Calculated properties

compound, symmetry, case, method, remark, result
NiAuYGe₂, I4̄m2, in the unit cell of YCuNiGe₂, GGA-PBEsol, -, ρ0 × λ (∥ c) 9.086 10⁻¹⁶ Ω m²
RhBaPO₆, P312, -, GGA-PBEsol, -, GH 46.63 GPa; isotropic Young's modulus in the Voigt–Reuss–Hill (VRH) scheme 123.7 GPa; elastic stiffness coefficient c11 236.2 GPa; elastic stiffness coefficient c12 121.3 GPa; elastic stiffness coefficient c13 63.09 GPa; elastic stiffness coefficient c33 152.2 GPa
InAl2As3, Pmn21, -, r²SCAN, -, bulk modulus 70 GPa
ScTe, P6̄m2, -, r²SCAN, without LO-TO splitting, top zone-centre optical mode 207 1/cm
InMg₂KSe₂S₂, Fmm2, -, GGA-PBEsol, -, computed band gap Eg 1.9 eV
NiPtCu₂, Pmmm, in the unit cell of Ru₂PtNi, r²SCAN, -, net magnetization 0.2 μB/atom
PN₂F₅, P1, -, SevenNet-l3i5+D3(BJ) (machine-learned potential), doubtful: it relaxed to a cell whose proportions differ from the given one's by over 8%, GH 2.29 GPa; isotropic Young's modulus in the Voigt–Reuss–Hill (VRH) scheme 6.07 GPa; isotropic Poisson ratio (VRH) 0.323
LiRh2Al, Fm-3m, on the lattice of MnRh2Al, OFR2, -, electronic density of states near the Fermi level (within about 0.2 eV) 0.713 states/eV per atom; Fermi velocity averaged over the Fermi surface 5.370 10⁵ m/s
GaHf₂C, R3m, -, r²SCAN, -, ΔHf -0.8 eV atom⁻¹
InSbS₄, P2/m, -, HSE06+D3(BJ), -, average volume per atom 22 Å3/atom
Ti3Ge, Pm-3m, -, WC, -, electronic density of states near the Fermi level (within about 0.2 eV) 1.292 states/eV per atom
AlSc₃C, Cmmm, in the unit cell of Sc₃AlO, HSE, -, computed band gap Eg 0.0 eV
SnSb₂S₂Te₂, R3m, -, HSE, -, "computed direct gap Eg,dir 0.203 eV"
AlGa₂AsSb₂, P3m1, uniaxial strain ∥ [0001]: +1.5%, LDA, -, electronic density of states near the Fermi level (within about 0.2 eV) 0.035 states/eV per atom; strain energy per atom 1.953 meV/atom; uniaxial stress σ (positive in tension) 1.623 GPa
AuGeAs₂, C2/m, (100)-plane biaxial strain: +1%, GGA-PBEsol, -, lowest zone-centre optic mode frequency (negative when imaginary) 52.25 1/cm
Ta6O, C2/m, at 5 GPa, r²SCAN, without LO-TO splitting, top zone-centre optical mode 666 1/cm